r2SCAN+rVV10 predicts that an anatase TiO2 supercell of 8 formula units with 1 Ta substituting for Ti and 1 N for O (lowest-energy config. found, stress = 0, SG Cm) (remark: not checked against measurements) has a smallest unit cell dimension of 3.779 Å, a median of the lattice constants a, b and c of 3.815 Å, a longest lattice parameter of 9.612 Å, a Vf.u. of 34.64 Å3 and a maximum ionic displacement relative to the ideal sites of 0.08 Å.

r2SCAN+rVV10 predicts that brookite TiO2 with 4 Ti replaced by Si in a cell of 8 formula units (one SQS supercell relaxed to zero stress, P1 symmetry) (remark: not checked against measurements; the brookite cell's phonons weren't tested) has a smallest unit cell dimension of 4.906 Å, a median of the lattice constants a, b and c of 5.187 Å, a longest lattice parameter of 8.759 Å, a Vf.u. of 27.85 Å3 and a maximum ionic displacement relative to the ideal sites of 0.22 Å.

r2SCAN+rVV10 predicts that an anatase TiO2 supercell of 16 formula units with 1 Sr substituting for Ti and 2 F for O (lowest-energy config. found, stress = 0, SG P-4m2) (remark: not checked against measurements) has a smallest unit cell dimension of 3.778 Å, a median of the lattice constants a, b and c of 3.778 Å, a longest lattice parameter of 10.016 Å, a Vf.u. of 35.74 Å3 and a maximum ionic displacement relative to the ideal sites of 0.82 Å.

r2SCAN+rVV10 gives gallium- and tantalum-doped TiO2 anatase (1 Ga and 1 Ta in place of titanium in 8 formula units) (lowest-energy config. found, stress = 0, SG P-42m) (remark: not checked against measurements) a smallest unit cell dimension of 3.778 Å, a median of the lattice constants a, b and c of 3.778 Å, a longest lattice parameter of 9.669 Å, a Vf.u. of 34.51 Å3 and a maximum ionic displacement relative to the ideal sites of 0.06 Å.

r2SCAN+rVV10 predicts that Er/Ta-substituted TiO2 with the α-PbO2 crystal structure (1 Ti-site Er and 1 Ti-site Ta per 8 f.u.) (space group C2, fully optimized lattice, most stable atomic arrangement found) (remark: not checked against measurements; the α-PbO2-type cell is partly reconstructed; the α-PbO2-type cell's phonons weren't tested) has a smallest unit cell dimension of 4.644 Å, a median of the lattice constants a, b and c of 4.961 Å, a longest lattice parameter of 5.411 Å, a Vf.u. of 31.11 Å3 and a maximum ionic displacement relative to the ideal sites of 0.66 Å.

r2SCAN+rVV10 predicts that the 4-layer hexagonal (4H) form of SmAlO3 (fully relaxed, space group P31c) (remark: not checked against measurements; the 4H hexagonal cell's phonons weren't tested) has a smallest unit cell dimension of 5.309 Å, a median of the lattice constants a, b and c of 5.309 Å, a longest lattice parameter of 8.807 Å, a Vf.u. of 53.74 Å3 and a maximum ionic displacement relative to the ideal sites of 0.36 Å.

r2SCAN+rVV10 predicts that an anatase cell of 8 TiO2 units in which zinc replaces 2 of the titanium atoms and 2 oxygen atoms are missing (space group P21, fully optimized lattice, most stable atomic arrangement found) (remark: not checked against measurements; the anatase cell is probably only metastable; the anatase cell is partly reconstructed) has a smallest unit cell dimension of 3.384 Å, a median of the lattice constants a, b and c of 3.845 Å, a longest lattice parameter of 10.242 Å, a Vf.u. of 33.31 Å3 and a maximum ionic displacement relative to the ideal sites of 1.26 Å.

r2SCAN+rVV10 predicts that scandium- and tantalum-doped TiO2 anatase (2 Sc and 2 Ta in place of titanium in 8 formula units) (lowest-energy config. found, stress = 0, SG P-1) (remark: not checked against measurements) has a smallest unit cell dimension of 3.851 Å, a median of the lattice constants a, b and c of 3.852 Å, a longest lattice parameter of 9.864 Å, a Vf.u. of 36.58 Å3 and a maximum ionic displacement relative to the ideal sites of 0.17 Å.

r2SCAN+rVV10 gives Ga/Ta-substituted TiO2 with the α-PbO2 crystal structure (4 Ti-site Ga and 4 Ti-site Ta per 8 f.u.) (lowest-energy config. found, stress = 0, SG P2/c) (remark: not checked against measurements; the α-PbO2-type cell's phonons weren't tested) a smallest unit cell dimension of 4.587 Å, a median of the lattice constants a, b and c of 4.963 Å, a longest lattice parameter of 5.565 Å, a Vf.u. of 31.67 Å3 and a maximum ionic displacement relative to the ideal sites of 0.05 Å.

r2SCAN+rVV10 gives ilmenite-type CdHfO3 (stress-free, space group R-3) (remark: not checked against measurements; the ilmenite-type cell's phonons weren't tested) a smallest unit cell dimension of 5.507 Å, a median of the lattice constants a, b and c of 5.507 Å, a longest lattice parameter of 14.847 Å, a Vf.u. of 64.98 Å3 and a maximum ionic displacement relative to the ideal sites of 0.07 Å.

r2SCAN+rVV10 gives anatase TiO2 with 2 Al for Ti and 1 O vacancy in 12 formula units (lowest arrangement found, stress-free, space group C2/m) (remark: not checked against measurements) a smallest unit cell dimension of 3.659 Å, a median of the lattice constants a, b and c of 3.804 Å, a longest lattice parameter of 9.689 Å, a Vf.u. of 33.69 Å3 and a maximum ionic displacement relative to the ideal sites of 1.21 Å.

r2SCAN+rVV10 gives TiO2 (anatase, 8 f.u.) with Ti partially replaced by 1 Y and 1 V (lowest-energy config. found, stress = 0, SG Cm) (remark: not checked against measurements) a smallest unit cell dimension of 3.695 Å, a median of the lattice constants a, b and c of 3.828 Å, a longest lattice parameter of 10.224 Å, a Vf.u. of 36.16 Å3 and a maximum ionic displacement relative to the ideal sites of 0.59 Å.